compound, space group, case, functional, remark, result
tin dioxide, P-3m1, "ultrathin sheet, 1-layer slab", LDA, doubtful, hole eff. mass (directional harmonic avg.) 3.319 m_e
ordered CuIn0.5Al0.5Te2, I-4, -, r2SCAN-L, -, hole eff. mass (directional harmonic avg.) 0.239 m_e
Ru3Ti2Sb2, R3m, -, PBEsol, -, hole eff. mass (directional harmonic avg.) 0.688 m_e; G_H 89.66 GPa; isotropic Young's modulus in the Voigt–Reuss–Hill (VRH) scheme 233.4 GPa; elastic stiffness c11 327.6 GPa; elastic stiffness c12 139.0 GPa
Al2GeSe, I-42d, -, SOGGA, -, hole eff. mass (directional harmonic avg.) 0.513 m_e